DFT results

[r2SCAN+rVV10] Po3Se4 in P3121: volume = 29.9 Å^3/atom
[DFT-r2SCAN] Lu2PtTe in R-3m: volume = 25.8 Å^3/atom
[r2SCAN+rVV10] Pd2PtP4S2 in P2_1/c: volume = 17.7 Å^3/atom
[DFT-r2SCAN] YSbO4 in I4_1/a: volume = 12.6 Å^3/atom